* Sn4S3SeTe4 in Cm: DFT-PBEsol electronic density of states near the Fermi level (within about 0.4 eV) 0.395 states/eV per atom
* ZnSrLiF6 in P312, neutral F vacancy (VF), 27-atom cell, from the pure elements: PET-MAD-S 1.6 (machine-learned potential) formation enthalpy 0.60 eV
* tellurium (0001) in P3121, 4.0 Å film: DFT-PBEsol (remark: doubtful) work function 4.09 eV; vs measured: Te (A8, P3121): work function = 4.76 eV (photoelectric)
* SiGe5N8 in Pm: GW (G0W0@PBEsol) calculated largest energy gap near the Fermi level 4.173 eV, calculated highest occupied to lowest unoccupied eigenvalue gap 4.173 eV
* YHOS in P21/m: DFT-HSE06 minimum distance between any two atoms 0.966 Å
* NiCo2Rb2S4 in Fmmm, neutral Ni vacancy (VNi), 36-atom cell, from the pure elements: DFT (LDA) (remark: doubtful: it includes the strain energy of another functional's geometry) formation enthalpy 2.00 eV
* MgCdB4 in Pmmm: DFT-PBEsol volume 10.2 Å^3/atom
* Sn6Au3NiPd2 in C2/m: DFT-r2SCAN E_form -0.28 eV atom⁻¹
* PbPdF6 in R-3m, Ni on the Pd site (NiPd), 1 in 4: DFT-PBEsol calculated largest energy gap near the Fermi level 0.898 eV, calculated highest occupied to lowest unoccupied eigenvalue gap 0.898 eV
* NiCaGe in P4/nmm: HISS calculated electronic band gap 0.00 eV
* gallium niobate (0 1 0) in Pnc2, 9.3 Å film: LAK CBM depth below vacuum 5.22 eV
* VPt4 in I4/m: DFT-PBEsol volume 14.5 Å^3/atom
* Ti4N3 in Cmmm, neutral Ti vacancy (VTi) (4-fold site), 28-atom cell, N-rich: OFR2 (remark: doubtful: it includes the strain energy of another functional's geometry) formation enthalpy -0.09 eV
* W2Ir9Pt in P4/mmm, neutral W-on-Ir antisite (site 3 of 4), 48-atom cell: r²SCAN+SOC electronic density of states near the Fermi level (within about 0.4 eV) 0.652 states/eV per atom
* PdLi2Au4 in Immm: DFT-r2SCAN mass per unit volume 13.50 g/cm^3, average distance from each atom to its closest neighbor 2.787 Å, lattice parameter a 2.809 Å, lattice parameter b 3.987 Å, cell length c 19.95 Å, Li–neighbour distance averaged over the 12 closest atoms 2.819 Å
* BiSbV2O8 in Pnc2: DFT-HSE06 mass per unit volume 5.794 g/cm^3, average distance from each atom to its closest neighbor 1.795 Å, lattice parameter a 5.323 Å, lattice parameter b 5.004 Å, cell length c 12.06 Å, Bi–neighbour distance averaged over the 8 closest atoms 2.471 Å